DFT results

Task: estimate the PET-MAD-S 1.6 (machine-learned potential) result for SrCu₅Te₆ in C2/m, No. 12.
Answer: E_f -0.28 eV/atom

Q: What does DFT (PBEsol) give for Rb2TeCl4I2 in I4/m?
A: The E_f is -1.21 eV/atom.

Q: What does r2SCAN meta-GGA give for Cs₅AuAsP in R3̄m, No. 166 (R3̄m configuration, 100% heteroatomic pairs)?
A: The E_f is -0.50 eV/atom.

Q: What does r2SCAN meta-GGA give for VAu in R-3m?
A: The E_f is 0.21 eV/atom.

Q: What does BEEF-vdW give for Mn₃Rh in P4̄m2, No. 115 (remark: doubtful: it includes the strain energy of another functional's geometry)?
A: The E_f is -0.04 eV/atom.

Task: estimate the HSE06 hybrid DFT result for IrCo₂NiGa₄ in R3̄m, No. 166 (remark: doubtful).
Answer: E_f -0.44 eV/atom

Q: What does DFT (PBEsol) give for Fe4Co3Mn in I4/mmm?
A: The E_f is 0.04 eV/atom.

Q: What does DFT (PBEsol) give for Zr₂VAl₃ in R3̄m, No. 166 (ferromagnetic order)?
A: The E_f is -0.41 eV/atom.